Calculated properties

1. VPt3S2Se6, Rh substituting for Pt (site 3 of 3) in a sheet, 16.7% Rh: mBEEF CBM depth below vacuum 5.53 eV
2. Pt5 Rh1 V2 [Pbam], Pd substitutional on Pt (Pd_Pt) (site 1 of 3), 1 out of 20: DFT (PBEsol) electronic DOS in a window of about ±0.4 eV centered on the Fermi energy 1.044 states/eV per atom, spin polarization near EF 55.07 %, total spin magnetic moment of the cell 7.229 μ_B, maximum atom-resolved spin moment 1.173 μ_B
3. Mn6 N1 [C2/m], neutral N self-interstitial (N_i), supercell of 28 atoms: DFT (r2SCAN) max. displacement of host atoms 0.132 Å
4. Fe1 Hf4 Si1 [P4/mcc]: PET-OMat-S (machine-learned potential) mean atomic volume 18.6 Å^3/atom